Calculated properties

| Crystal | Symmetry | System | Functional | Result |
|---|---|---|---|---|
| CoNiSi₂ | - | film with its surfaces parallel to the (010) planes, approximately 12 Å thick, indexed in the unit cell of the ordered structure | DFT (PBE) | density of states within about 0.2 eV of the Fermi energy 0.488 states/eV per atom |
| Nb₂Mn | - | film with its surfaces parallel to the (0001) planes, ~11 Å thick ({111} of the parent cubic lattice), outermost Nb replaced by Ti | DFT (PBE) | density of states within about 0.2 eV of the Fermi energy 1.185 states/eV per atom; spin polarisation in the vicinity of the Fermi level -19.09 %; largest atomic spin magnetic moment 1.025 μB |
| WTiO4 | I-4m2 | (100) surface, 3.9 Å film | DFT-LDA | density of states within about 0.2 eV of the Fermi energy 0.506 states/eV per atom |
| (111) fcc copper surface | - | thickness t = 16.8 Å | r2SCAN+D3(BJ) | density of states within about 0.2 eV of the Fermi energy 0.306 states/eV per atom |